Simulation summary

| Formula | Space group | Theory | Remark | B/G ratio | Longitudinal wave velocity [km/s] | Shear-wave speed c<sub>s</sub> [km/s] | Average acoustic velocity [km/s] | Characteristic Debye temperature Θ [K] | Minimum lattice thermal conductivity [W/(m·K)] |
|---|---|---|---|---|---|---|---|---|---|
| CrSn(PO<sub>4</sub>)<sub>2</sub> | P2<sub>1</sub>/m | r2SCAN+U | - | 1.19 | 4.72 | 2.97 | 3.27 | 421 | 1.1 |
| spinel MgIn<sub>2</sub>S<sub>4</sub> | - | r2SCAN | - | 2.63 | 5.20 | 2.61 | 2.93 | 309 | 0.73 |
| Ni<sub>2</sub>CoTi<sub>3</sub>(PO<sub>4</sub>)<sub>6</sub> | P1 | r2SCAN+U | - | 2.29 | 8.06 | 4.24 | 4.74 | 617 | 1.8 |
| zirconium cobalt arsenide ZrCoAs<sub>2</sub> | P4/nmm | r2SCAN | metallic, and in good metals electrons carry most of the heat | 1.96 | 5.51 | 3.03 | 3.38 | 397 | 1.0 |
| Hf-Fe-Co compound Hf<sub>3</sub>FeCo<sub>8</sub> | R3m | r2SCAN | metallic, and in good metals electrons carry most of the heat | 2.37 | 5.08 | 2.64 | 2.95 | 373 | 1.0 |
| Ga3Al13 | Amm2 | r2SCAN | metallic, and in good metals electrons carry most of the heat | 3.09 | 5.83 | 2.77 | 3.12 | 368 | 0.99 |
| Ni-Pt-Zn compound NiPtZn<sub>2</sub> | I4/mmm | r2SCAN | metallic, and in good metals electrons carry most of the heat | 2.96 | 4.64 | 2.24 | 2.52 | 319 | 0.92 |
| Nb-Ru-Pt compound Nb<sub>14</sub>RuPt | Cmmm | r2SCAN | metallic, and in good metals electrons carry most of the heat | 3.81 | 5.24 | 2.31 | 2.61 | 299 | 0.82 |
| copper iron chromium oxide Cu<sub>2</sub>FeCrO<sub>4</sub> | P-3m1 | r2SCAN+U | - | 2.89 | 6.67 | 3.25 | 3.65 | 485 | 1.5 |
| Zr<sub>4</sub>NS<sub>5</sub> | C2/m | r2SCAN | metallic, and in good metals electrons carry most of the heat | 1.42 | 5.84 | 3.52 | 3.89 | 433 | 1.0 |
| Cu<sub>2</sub>ZnGeTeS<sub>3</sub> | Cm | r2SCAN | - | 2.20 | 4.86 | 2.59 | 2.89 | 315 | 0.75 |
| tantalum vanadium carbide Ta<sub>3</sub>V<sub>3</sub>C | Fd-3m | r2SCAN | metallic, and in good metals electrons carry most of the heat | 2.29 | 5.55 | 2.92 | 3.26 | 401 | 1.1 |